Simulation summary

At the r2SCAN on HSE06 geometries level, the C_Al-C_Al complex in alpha-Al2O3 (charge +3, spin 1/2, about C1 symmetry, nucleus: O with 4 Al at 1.87 to 2.05 Å, 2.47 Å from the atom with the most spin) (remark: in a test radical the isotropic part was over 25% off the all-electron value) shows a ¹⁷O isotropic hyperfine coupling constant of -24.1 MHz and an anisotropic part b of the ¹⁷O hyperfine interaction (A∥ = a_iso + 2b) of -26.2 MHz.

At the PBEsol ΔSCF on r2SCAN+rVV10 geometries level, a surface Ti atom (bonded to 5 N, and to O of the adsorbate; 0.2 Å above the adsorbate-free surface's top heavy atom) beside intact adsorbed HCHO on pristine TiN (100) facet (surface concentration Γ = 0.86 nm⁻²) (remark: its lab check passed, but had no case like this) shows a ΔBE(Ti 2p3/2) vs. the substrate peak of 0.61 eV.

At the binary-encounter-Bethe (BEB) theory on G0W0 levels//ωB97X-D3(BJ) level, gaseous SnH3Cl (name: chlorotrihydridotin) (remark: not checked against measurements) shows a total EI cross section (12 eV) of 0.146 Å², a total EI cross section (15 eV) of 1.50 Å², a total EI cross section (20 eV) of 3.88 Å², a total EI cross section (30 eV) of 6.83 Å², a total EI cross section (50 eV) of 8.67 Å² and a total EI cross section (70 eV) of 8.74 Å².

At the ωB97M-V/SMD//B3LYP-D4 level, INT1 for F⁻-mediated Ge–O bond cleavage in Ge(OGeH3)2(OH)–OGeH3 (GeO2 cluster model) in water (3 further explicit waters, etchant at 1 mol/L, associative path; at this point: adduct) shows a Wiberg bond index (WBI) for the Ge-O bond to the departing group of 0.69, an intrinsic atomic orbital (IAO) charge on the Ge center of 1.71 e, an intrinsic atomic orbital (IAO) charge of the departing oxygen of -0.92 e and a bond order (Wiberg) of the new Ge–F linkage of 0.41.

According to DFT (r2SCAN), I-doped cubic ZnS (F-43m) with 3.12% of the S sites substituted (8.0×10²⁰ cm⁻³) (periodic neutral impurities, r2SCAN lattice of the undoped host) (remark: not checked against measurements) has a spin–orbit coupling (SOC) contribution to the Fermi level position above the conduction band bottom for rigid-band filling of the pure host to the same electron density of -0.001 eV.

At the hybrid DFT (HSE06) level, the V_C-V_C complex in cubic diamond (C) (charge -1, spin 1/2, about Cs symmetry, nucleus: C with 3 C at 1.50 Å, with the most spin, mean of 2 alike) (remark: may be spin-contaminated) shows a principal ¹³C hyperfine coupling constant of smallest magnitude of 224 MHz, an intermediate-magnitude principal value of the ¹³C hyperfine tensor of 225 MHz, a principal ¹³C hyperfine coupling constant of largest magnitude of 385 MHz and a core spin-polarisation contribution to the ¹³C Fermi contact term of -59.2 MHz.

According to DFT (r2SCAN), the (111) surface of cubic ZrN (Fm-3m) (stepped cleavage, slab 15.9 Å thick, in-plane lattice vectors of 6.49 and 6.49 Å at 60° to each other, nitrogen atom 2.34 Å deeper than the top atom of one face) (remark: r2SCAN probably overstates the clean faces' magnetism) has a Bader effective charge Q of -2.12 e, a d_min(N-Zr) of 2.255 Å and a magnetic moment on the atom of 0.00 μB.

According to DFT (r2SCAN), Bi diffusion by exchange with a vacancy in cubic IrAl (Pm-3m) (Al-site substitutional–vacancy pair, vacancy also on the Al site) (remark: not checked against measurements; the ideal crystal is unstable in this method) has a solute–vacancy binding enthalpy at 0 K (positive when the pair is bound) of 0.86 eV.

At the HSE06 on r2SCAN geometries level, a Ga atom (bonded to 4 O; 3.96 Å from the defect) at interstitial H (charge -1; as a hydroxyl; nearest metals Zn at 2.2 Å, Zn at 2.3 Å, Ga at 2.4 Å, Ga at 2.5 Å and Zn at 2.6 Å) in amorphous Ga-Zn-O with Ga:Zn = 1:1 (remark: such values missed their lab check; a learned potential made the glass; metals trap two of the electrons; includes a lasting rearrangement of the glass) shows a ⁷¹Ga QCC (C_Q) of -13.8 MHz.

At the r2SCAN+rVV10 level, single Nb atom on free-standing monolayer 1H-MoSe2 with a V_MoSe3 vacancy complex (one Mo and three neighbouring Se, cut from the upper face) (at the highest point of the minimum-energy path through the sheet) shows an atom height above the monolayer mid-plane of 0.20 Å, a Bader charge on the Nb atom of 1.21 e, a Hirshfeld spin moment of Nb of 0.14 μB, a total spin magnetic moment of 1 μB, a shortest Nb–Se interatomic distance of 2.52 Å and a shortest Nb–Mo interatomic distance of 2.77 Å.

According to DD-PBE0 on HSE06 geometries, the V_P-N_P complex in GaP (charge 0, spin 1/2, about C1 symmetry, nucleus: Ga with 1 N at 2.06 Å and 2 P at 2.44 to 2.45 Å, with the most spin) (remark: this charge is never the stable one) has a site spin magnetisation (Voronoi-cell integration) of 0.380 electrons.

At the r2SCAN+rVV10 level, t-PbTiO3(001) (space group P4mm) between Ni-terminated NiAl(001) electrodes in short circuit (16 cation planes thick, ending in TiO2 below and PbO above, CsCl-type NiAl strained to fit the film, abrupt single-domain model, at the bottom electrode) (remark: this method missed its lab check; carriers spilled into the film in r2SCAN+rVV10, so barriers and fields reflect a pinned band edge, not the interface; includes any change in the interface's bonding) shows a change in the interfacial barrier EC − EF on ferroelectric switching (P away from minus toward the electrode) of 1.48 eV and an effective interfacial screening length of 0.092 Å.

At the hybrid DFT (HSE06) level, the Cr_i-Au_Si complex in Si (charge 0, spin 3/2, about C3v symmetry, nucleus: Si with 4 Si at 2.32 to 2.42 Å and 1 Cr at 2.51 Å, 2.51 Å from the atom with the most spin, mean of 3 alike) (remark: may be spin-contaminated; sensitive to the k-mesh; the isotropic part lacks core polarization) shows a ²⁹Si A-tensor principal component of least magnitude of 7.89 MHz, an intermediate-magnitude principal value of the ²⁹Si hyperfine tensor of 8.48 MHz and a silicon-29 hyperfine interaction along the principal axis of strongest coupling of 12.4 MHz.

According to r2SCAN+rVV10, the reaction H2Se(g) → SeH* + H* (dissociative adsorption; SeH goes to the Al atom and H to the As atom) at two bonded surface atoms (bare Al and bare As) on AlAs(110) (clean surface) (calculated in a cell of 1.36 square nanometers) has a change in zero-point energy from the adsorbed initial state to the transition state of -0.07 eV, a ZPE correction to the TS energy (relative to separated reactants) of -0.03 eV, a ZPE contribution to the adsorption energy of the intact reactant of 0.05 eV and a ZPE(product) − ZPE(separated reactants) of 0.05 eV.

At the BEEF-vdW on rev-vdW-DF2 geometries level, an ordered monolayer of the sulfonic acid C4H10O3S (R-SO3H → RSO3* + H*, R = butyl, H* on a surface anion) on TiO2 (anatase, (101) surface, no adsorbates) (molecular coverage 2.58 nm⁻², 1 per periodic cell) (remark: this kind of calculation missed its lab check; such changes were mostly too negative) shows a work function change upon coating (vacuum level shift, no band bending) of -1.03 eV.

At the RPBE + transition-state theory with a kT/h prefactor level, a Ga dangling bond back-bonded to three N atoms near the interface of SiO2 on the polar faces of GaN (0.7 Å into the GaN from interface 1, the Ga face, (0001), of GaN against SiO2, total charge 0, reaction: Ga• + NH3 → Ga-NH2 + H) (remark: one path at one site in one model; the released atom ends up bonded, not free; only one step of a longer route, starting from an intermediate; not checked against measurements) shows a log10 of the zero-point-energy-corrected forward reaction frequency in Hz (s⁻¹) at 125 °C of -3.0, a log10 of the zero-point-energy-corrected forward reaction frequency in Hz (s⁻¹) at 400 °C of 3.7, a log10(k_rev/s⁻¹) with zero-point energy correction at 125 °C of 10.2 and a log10(k_rev/s⁻¹) with zero-point energy correction at 400 °C of 11.6.